DFT results

Calculations on the etch step *AlF2 + *O + HF(g) + H2O(g) → *AlF2-F + *O-H + H2O(g) (HF splitting its H-F bond over AlF2 and O, with H2O as the proton's relay) on amorphous Al2O3 with a surface F coverage of 7.2 nm⁻² (at a site with one Al that starts bonded to F at 1.65, F at 1.72, O at 1.79 and O at 1.82 Å, 1.11 nm² cell) with r²SCAN+rVV10 (remark: one patch of a glass that a learned potential made; one site of one small amorphous model; other bonds change too; the surface is metastable, as it has a lower form) yield a length of the new Al-F bond in the product of 1.76 Å and a length of the new O-H bond in the product of 0.98 Å.

Calculations on the etch step *AlF + *N + HF(g) + HF(g) → *AlF-F + *N-H + HF(g) (HF splitting its H-F bond over AlF and N, with a second HF as the proton's relay) on F/H-terminated AlN(10-10) (one F per surface Al, one H per surface N) (0.93 nm² cell) with r²SCAN+rVV10 yield a length of the new Al-F bond in the product of 1.66 Å and a length of the new N-H bond in the product of 1.01 Å.